Computed values

We ran HSE on rhombohedral CdInPSe [R3m] and found that its computed Eg (direct) is 1.36 eV and its computed electronic band gap Eg with SOC included is 1.29 eV. When orthorhombic LiAgZn2F8 [Cmmm] is calculated with HSE, the computed Eg (direct) is 1.66 eV, the computed electronic band gap Eg with SOC included is 1.66 eV and the computed direct band gap with SOC is 1.68 eV. When monoclinic Ac2PaNpN6 [P21/c] is calculated with r²SCAN, the computed Eg (direct) is 0.47 eV and the computed electronic band gap Eg with SOC included is 0.00 eV. When trigonal Fr2TiF6 [P-3m1] is calculated with r²SCAN+U, the computed Eg (direct) is 5.63 eV, the computed electronic band gap Eg with SOC included is 5.35 eV and the computed direct band gap with SOC is 5.35 eV. When trigonal Ba3CaP2N6 [P-3m1] is calculated with HSE, the computed Eg (direct) is 1.64 eV and the computed electronic band gap Eg with SOC included is 1.65 eV. We ran HSE on orthorhombic SrGdCuSe3 [Pnma] and found that its computed Eg (direct) is 1.88 eV. We ran HSE on triclinic C8H8N2O2 [P-1] and found that its computed Eg (direct) is 3.86 eV and its computed electronic band gap Eg with SOC included is 3.86 eV. We ran r²SCAN+U+rVV10 on C4H12N2O10P2V2 [P21/c] and found that its computed Eg (direct) is 2.25 eV.